HSE06 run on elemental silicon (Si), Zn_Si–As_Si center, charge +1, spin 1, about C3v symmetry, nucleus: Si with 4 Si at 2.35 to 2.37 Å, 3.86 Å from the atom with the most spin, mean of 6 alike (remark: the ground state is unsure; probably depends on the cell's size; the isotropic part lacks core polarization) finished: ²⁹Si Fermi contact term = -0.39 MHz, axial component b of the ²⁹Si hyperfine tensor (A∥ = a + 2b) = -2.28 MHz